Simulation summary

We ran HSE06 on r2SCAN+rVV10 geometries on rock salt ZnO with Li on 8.33% of the cation sites and In on 8.33% of the cation sites (stress-free, one quasi-random Zn40Li4In4O48 cell) (remark: not checked against measurements) and found that its highest filled level relative to the wurtzite phase's (aligned at the anions) is -0.13 eV and its lowest empty level relative to the wurtzite phase's (aligned at the anions) is 0.49 eV.